Calculated properties

Crystal, Case, Method, Remark, Result
reaction AlH3(N(CH3)3)* → AlH3* + N(CH3)3* on Al/Co-terminated CoAl(110) precovered with 6.6 Cl per nm², lateral cell area: 0.91 nm², rev-vdW-DF2, this method missed its lab check on clean surfaces' barriers; the clean surface was searched harder than the layer; no saddle was found on the path, shift in the gas-referenced energy maximum of the proposed path relative to the clean surface 0.89 eV
amorphous In-Ga oxide (In:Ga = 1:1), "O atom (bonded to 3 In and 1 Ga; 3.34 Å from the defect) at an O vacancy (charge 0; the missing O was bonded to 1 In and 2 Ga; nearest metals Ga at 1.5 Å, In at 1.6 Å, Ga at 2.6 Å, Ga at 3.3 Å and In at 3.4 Å)", HSE06 on r2SCAN geometries, such values missed their lab check; a learned potential made the glass, ¹⁷O quadrupole coupling constant (C_Q) 1.78 MHz
an extra Si atom in amorphous Ta36Si14N50, "relaxed from the largest voids, mean over sites", RPBE on r2SCAN geometries, "the same calculation in r2SCAN missed its lab check; a learned potential made the glass; some hops don't start from their lowest state; the glass settled further at some sites; an estimate, as the glass settled further at some sites; single hops understate the barrier to diffusion", E_sol at the TS of the minimum-barrier hop (vs. bulk Si) 1.87 eV
amorphous oxide with a metal composition of In:Ga:Zn = 2:3:1, "O atom (bonded to 1 In and 2 Ga; 3.05 Å from the defect) at an O vacancy (charge +2; the missing O was bonded to 1 In and 2 Ga; nearest metals Ga at 2.0 Å, In at 2.0 Å, Ga at 3.0 Å, Ga at 3.1 Å and Ga at 3.5 Å)", HSE06 on r2SCAN geometries, such values missed their lab check; a learned potential made the glass, ¹⁷O quadrupole coupling constant (C_Q) 5.43 MHz
O vacancy close to the GaN(11̄00)/SiO₂ interface, "0.7 Å into the amorphous SiO2 from interface 1, total charge 0, reaction: the O vacancy + H2 → 2 H on its cations", r2SCAN+rVV10 + transition-state theory with a kT/h prefactor, "one path at one site in one model; an end point may not be fully relaxed; more than one step, with one saddle converged; not checked against measurements", log10(k_f/s⁻¹) with zero-point energy correction at 125 °C -8.3; log10(k_f/s⁻¹) with zero-point energy correction at 400 °C 0.6
corundum (Al₂O₃), "Mg–Hf defect pair (Mg_Al–Hf_Al), charge +1, spin 1/2, about C1 symmetry, nucleus: Al with 6 O at 1.81 to 2.00 Å, 1.84 Å from the atom with the most spin", r2SCAN on HSE06 geometries, the isotropic part lacks core polarization, isotropic hyperfine parameter a for ²⁷Al -22.7 MHz; ²⁷Al dipolar hyperfine coupling b (A_∥ = a_iso + 2b) 0.61 MHz
"hydroxylated ZnO(101̄0) surface of wurtzite with 3.0 terminal OH, 3.0 bridging OH and 3.0 H₂O molecules per nm²", "surface O atom (bonded to H and Zn, and to Hf of the adsorbate; donating an H bond to O; 0.1 Å below the adsorbate-free surface's top heavy atom) beside the adsorbed product of the step O-H* + Hf(NEtMe)4 → O-Hf(NEtMe)3* + HNEtMe, surface coverage 0.75 nm⁻²", HSE06 ΔSCF on r2SCAN+rVV10 geometries, "its lab check passed, but had no case like this; the product may have lower forms", binding energy E_b of the oxygen 1s level with respect to the vacuum level of the surface without adsorbates (calibrated to one measured line) 535.48 eV; O 1s CLS relative to the substrate component 0.52 eV
"aqueous oxidation of the Ge-Ge bond of GeH2-Ge on an edge of a ten-atom cage cut from germanium and capped with H, as on a (100) face (a cluster model of germanium) by H2O2", "single-step oxidation in 1 M etchant, 3 extra water molecules treated explicitly", ωB97M-V/C-PCM//B3LYP-D4, "this method missed its lab check; B3LYP-D4 and ωB97M-V disagree, so the saddle may be misplaced; probably too high, as this functional overestimates saddles with a long O-O bond; ωB97M-V's barriers for Ge and SiGe are far above those from measured etch rates", "effective activation Gibbs energy at 25 °C (maximum rise above the lowest preceding minimum, reactants included) 179.8 kJ/mol; decadic logarithm of the Eyring–Polanyi rate per bond in s⁻¹ at 25 °C with etchant at 1 mol dm⁻³ -18.7"